Simulation summary

ZrCuSi2 (P4/nmm), (100) surface, 7.3 Å film by r2SCAN meta-GGA -> density of states within about 0.2 eV of the Fermi level 0.514 states/eV per atom
Ta2C (Fd-3m, cubic), (0 0 1) facet, 4.4 Å thick film by DFT (PBE) -> density of states within about 0.2 eV of the Fermi level 0.652 states/eV per atom
Au3CuSn4 (C2/m, monoclinic), (1 0 0) facet, 5.4 Å thick film by DFT (PBEsol) -> density of states within about 0.2 eV of the Fermi level 0.476 states/eV per atom
CdO, slab model of the (10-10) surface, around 12 angstroms thick, outermost cadmium swapped out for copper by r2SCAN meta-GGA -> density of states within about 0.2 eV of the Fermi level 0.065 states/eV per atom, spin polarisation near the Fermi level -78.08 %, largest spin moment on one atom 0.573 μB